zincblende GaP in F-43m, Os dopant on a Ga site, M_tot = 2 μ_B at q = -1, M_tot = 3 μ_B at q = -2 by DD-r²SCAN (remark: the spin is unsure; such values missed their lab check) → energy released on relaxing charge state -1 from the equilibrium geometry of charge state -2 to its own 0.16 eV, Huang-Rhys parameter for charge state -1, from the relaxed geometry of charge state -2 7.8, effective mode energy in charge state -1, one-dimensional -1/-2 configuration coordinate 19 meV, energy released on relaxing charge state -2 from the equilibrium geometry of charge state -1 to its own 0.15 eV, Huang-Rhys parameter for charge state -2, from the relaxed geometry of charge state -1 7.5, effective mode energy in charge state -2, one-dimensional -1/-2 configuration coordinate 18 meV
MgO in Fm-3m, Ga on Mg's site next to Li on Mg's site, charge -1, spin 1/2, about C2v symmetry, nucleus: O with 5 Mg at 2.05 to 2.12 Å and 1 Ga at 2.18 Å, 2.18 Å from the atom with the most spin, mean of 2 alike by r²SCAN on HSE06 geometries (remark: this charge is never the stable one) → electric quadrupole interaction constant eQV_zz/h of O-17 -1.17 MHz, Voronoi atomic spin population ρ 0.074 electrons
the reaction H2O2* → 2 OH* on Ir(111) precovered with 9.7 O per nm², 1.03 nm² cell by harmonic transition-state theory on rev-vdW-DF2 (remark: this method missed its lab check on clean surfaces' barriers; a structure isn't fully relaxed; the layer rearranges into a higher form than its reference, and a lower one may exist; the search may have missed a lower arrangement of the layer; any barrier to entering the layer is left out) → log10 of the unblocked reaction probability per gas-surface encounter at 300 °C (no blocking by the layer) -2.2
TiRu in Pm-3m, Au diffusion via vacancies, on the Ru sublattice, in a pair with one Ru vacancy by optB86b-vdW on r²SCAN geometries (remark: the same calculation in r2SCAN missed its lab check; an upper bound) → activation energy of diffusion at a fixed vacancy concentration 3.67 eV
non-crystalline Ga-Zn oxide of metal composition Ga:Zn = 1:1, O atom (bonded to 2 Ga and 1 Zn; 3.18 Å from the defect) at an O vacancy (charge 0; the missing O was bonded to 2 Ga and 1 Zn; nearest metals Ga at 1.7 Å, Zn at 1.9 Å, Ga at 2.9 Å, Ga at 3.0 Å and Ga at 3.6 Å) by HSE06 on r²SCAN geometries (remark: such values missed their lab check; a learned potential made the glass; includes a lasting rearrangement of the glass) → C_Q (e²qQ/h) of ¹⁷O 4.66 MHz
HfN in Fm-3m, Mg on Hf's site by RPBE on r²SCAN geometries (remark: not checked against measurements) → heat of solution of magnesium (references: bulk Mg and bulk Hf) 0.64 eV
surface-bound Al(CH2CHCH2)(CH3)2 on aluminum-terminated NiAl(100) by detailed balance with unit sticking on r²SCAN+rVV10//rev-vdW-DF2 (remark: the same calculation in rev-vdW-DF2 missed its lab check on binding energies) → log10 k_des(200 °C) in s⁻¹ -10.3, log10 k_des(300 °C) in s⁻¹ -5.1, log10 k_des(400 °C) in s⁻¹ -1.5
4H-SiC, Sc dopant on a Si site complexed with a C vacancy, 4H polytype, charge 0, spin 1/2, on the hexagonal site of C and the quasi-cubic site of Si, about Cs symmetry, nucleus: Si with 4 C at 1.88 to 1.91 Å, 3.0 Å from the atom with the most spin by DD-PBE0 on HSE06 geometries (remark: the isotropic part lacks core polarization) → ²⁹Si isotropic hf coupling (Axx + Ayy + Azz)/3 -29.8 MHz, anisotropic ²⁹Si hyperfine constant b (A∥ = a + 2b) -3.36 MHz
α-quartz GeO2 in P3121, Ge vacancy complexed with H in an interstitial position, charge state -3 by r²SCAN → q_Bader(Ge) for one atom 3.4 Å from the defect center (higher of 2 distinct values at this distance) 2.49 e, net Bader charge of one germanium atom located 4.4 Å from the centre of the defect 2.49 e, net Bader charge of one germanium atom located 4.5 Å from the centre of the defect 2.49 e, average Bader charge of 2 O atoms 4.5 Å from the defect center -1.23 e, average Bader charge of 3 O atoms 4.8 Å from the defect center -1.27 e
Mo in Im-3m, kink in the step along [1-11] on the (110) surface, unreconstructed, from the vicinal (17 14 -5) and (15 10 -3) surfaces with kinks 11.7 and 9.9 Å apart and terraces 9.1 and 8.7 Å wide, mean of its two sorts of kink by PBEsol (remark: the same calculation in r2SCAN+rVV10 missed its lab check) → estimated mean kink–kink distance for noninteracting thermal kinks at T = 25 °C 26000 nm, estimated mean kink–kink distance for noninteracting thermal kinks at T = 200 °C 290 nm, estimated mean kink–kink distance for noninteracting thermal kinks at T = 400 °C 30 nm
intermediate of the AlCl2(H2O)-NH2 + HBr reaction (AlN cluster model, Al–N cleavage, in water), 3 further explicit waters, etchant at 1 mol/L, its parts already together, a path on which the metal first binds the new group; at this point: with the bond whole and a new group other than water on the metal by B3LYP-D4/C-PCM → Al–N_LG distance (LG: leaving group) 2.005 Å, internuclear separation R(Al–Br) of the new bond 2.635 Å, bond angle between the newly attached and departing groups 88 deg
hydroxylated (101) face of α-cristobalite SiO2 with 4.9 OH nm⁻² present as single silanols, band of the rock of CH3 bonded to Si (mixed with the antisymmetric Si-C stretch of CH3 bonded to Si; the 3rd highest in wavenumber of 3 such; one mode per cell) at the reacting site before the step O-SiMe3* + BCl3 → O-BCl2* + SiMe3Cl (earlier: SiMe3(NMe2) binds at O-H and loses NMe2 as HNMe2), cell covering 1.6 square nanometres by r²SCAN+rVV10 → proportion of the band due to the named motion 46 %
atomic H adsorbed on Al/Ir-terminated IrAl(110) precovered with 5.9 Al(CH3) per nm², 1.02 nm² of surface per periodic cell by RPBE//rev-vdW-DF2 (remark: the same calculation in rev-vdW-DF2 missed its lab check on clean surfaces) → energy of formation from H2(g) -0.08 eV, adsorption energy relative to that on the clean surface (positive = destabilized) 0.44 eV
bare Pt(111), C atom (in C2H5; bonded to 3 H and C; one of 2 alike) of the adsorbed product of the step ZnEt* → Zn* + Et* (earlier: ZnEt2 dissociates at its bond to Et), coverage 0.94 per nm² by r²SCAN ΔSCF on r²SCAN+rVV10 geometries (remark: its lab check passed, but had no case like this; the program warned about the relaxation's electronic state; the product may have lower forms) → C 1s binding energy (referenced to the Fermi level, calibrated to one measured line) 283.67 eV
adsorbate-free (111) surface of CoSi2 with Si/Co/Si as its top three atomic layers, Cl atom (bonded to P; one of 3 alike) of intact adsorbed PCl3, areal coverage of 0.91 per square nanometer by r²SCAN+rVV10 (remark: at best metastable, as a reacted form is lower) → interatomic distance between bonded Cl and P atoms 2.06 Å, vertical distance above the highest heavy atom of the adsorbate-free surface 2.9 Å
Nb–O bond cleavage in NbO(OH)2-ONbO(OH)2 (a cluster model of Nb2O5) by H3PO4 in aqueous solution, 3 extra explicit H2O, [etchant] = 1 M, incoming ligand coordinates to the metal first by PBE0-D3(BJ)/SMD//B3LYP-D4 (remark: this method missed its lab check; the metal has fewer neighbors than in many solids, so may react far more easily than its film; the metal may hold too few waters; ωB97M-V's barriers on metals are below measured ones; forms with a further bridge, which can be much lower, were left out) → ΔG‡(25 °C, largest rise from reactants or any earlier minimum) 30.5 kJ/mol, log₁₀(k_TST/s⁻¹) per bond (25 °C, [etchant] = 1 M) 7.4
diffusion of the interstitial O along the coincidence interface of Al3Sc(111) with N-terminated wurtzite AlN(000-1), 4:13 supercell match, relative rotation 13.9°, with the strain (3.2% and 3.2%) applied to AlN by r²SCAN (remark: this method missed its lab check; an idealized interface) → energy barrier to migration along [10-1] 1.09 eV, energy barrier to migration along [-12-1] 1.09 eV, lowest-direction migration energy relative to bulk 0.50 eV, migration barrier in the easiest direction minus the bulk's, plus the segregation energy -1.40 eV
SiO2/Al0.25Ga0.75N structure with polar interfaces, N atom (bonded to 1 Si at 1.89 Å, 1 Al at 1.96 Å and 2 Ga at 1.97 Å; bonded to the added Si; 1.3 Å into the Al0.25Ga0.75N from the interface at the metal face (0001) of Al0.25Ga0.75N) at a Ga dangling bond (backed by three N) with Si in place of the Ga (charge 0; 0.5 Å into the Al0.25Ga0.75N from the interface at the metal face (0001) of Al0.25Ga0.75N) in a stack by r²SCAN ΔSCF on HSE06 geometries (remark: atoms' shifts narrowly missed their lab check; one small model of the interface) → shift in the nitrogen 1s core-electron binding energy from its mean inside the pristine Al0.25Ga0.75N -0.02 eV
Si2N2O in Cmc21, B dopant on a Si site complexed with a P dopant on a Si site, charge -1, spin 1/2, about C1 symmetry, nucleus: B with 1 O at 1.47 Å and 3 N at 1.57 to 1.59 Å, part of the defect, 3.03 Å from the atom with the most spin by PBEsol on HSE06 geometries (remark: this charge is never the stable one) → ¹¹B Fermi contact term A_iso 69.6 MHz, ¹¹B anisotropic hyperfine constant b (A∥ = a + 2b) 5.97 MHz, ¹¹B nuclear quadrupole coupling eQV_zz/h -0.24 MHz, Voronoi atomic spin population ρ 0.056 electrons
gaseous Si(OMe)3(OiPr), name: isopropoxytrimethoxysilane by binary-encounter-Bethe (BEB) theory on G0W0 levels//ωB97X-D3(BJ) (remark: this method missed its lab check) → maximum total electron ionization cross section σ_max 27.2 Å²
CH3CH2CH2CH* dissociation to CH3CH2CH2C* and H* on C54-phase TiSi2(131) with mixed Si/Ti termination (indexed with a < b < c) by RPBE//rev-vdW-DF2 → forward activation barrier from the adsorbed reactant 0.84 eV
cubic BN (F-43m) doped with Mg on 6.25% of the B sites (5.3×10²¹ cm⁻³), periodic neutral impurities, r2SCAN lattice of the undoped host, spin-orbit coupling neglected by TASK on r²SCAN geometries (remark: not checked against measurements) → Ev(doped) − Ev(undoped) for the lowest sublevel of the split edge -1.037 eV, VBM spectral weight (lowest split component) 18 %, ΔE on doping of the 2nd-lowest split VBM level 0.329 eV, SW of the 2nd-lowest VBM sublevel 76 %
diamond cubic Si in Fd-3m, substitutional Au complexed with C in an interstitial position, M_tot = 0 μ_B at q = -1, M_tot = 1 μ_B at q = -2 by r²SCAN (remark: the same atoms are lower as another defect; the spin is unsure; may be a broken-symmetry spin state; one charge would lose its carrier to a band; such values missed their lab check) → full width at half maximum of the emission band at 0 K for hole capture at charge -2 0.09 eV
monoclinic ZrO2(-111) hydroxylated to 4.5 bridged OH groups/nm², surface Zr atom (bonded to 6 O, and to Cl of the adsorbate; 1.6 Å below the adsorbate-free surface's top heavy atom; one of 2 alike) beside intact adsorbed Cl2, areal coverage of 0.75 per square nanometer by r²SCAN ΔSCF on r²SCAN+rVV10 geometries (remark: its lab check passed, but had no case like this; at best metastable, as a reacted form is lower; a bond of the surface opens; less sure for a transition metal in a compound) → Zr 3d5/2 relative binding energy (substrate line set to zero) -0.23 eV, initial-state contribution to the substrate-referenced zirconium 3d5/2 binding-energy shift -0.31 eV, final-state term of ΔEB(Zr 3d5/2) relative to the substrate peak 0.08 eV